{"formula": "Li2TlAsI6", "sg": "R-3", "case": "+1% uniaxial strain along [0001]", "xc": "r²SCAN", "lowest optical-branch frequency at the BZ center (negative for an imaginary mode) [cm⁻¹]": 29.49, "average high-frequency dielectric constant": 5.229, "static refractive index n(0) averaged over directions": 2.287}
{"formula": "tetragonal Cd₂SnGeAs₄", "sg": "I4̄2m", "xc": "r²SCAN", "lowest optical-branch frequency at the BZ center (negative for an imaginary mode) [cm⁻¹]": 46.30, "isotropic average of the lattice thermal conductivity tensor at 300 K [W m⁻¹ K⁻¹]": 7.063, "phonon thermal conductivity perpendicular to the c-axis at 300 K [W m⁻¹ K⁻¹]": 7.728, "c-axis lattice thermal conductivity at 300 K [W m⁻¹ K⁻¹]": 5.733, "average lattice thermal conductivity of the isotopically pure crystal at 300 K [W m⁻¹ K⁻¹]": 7.201}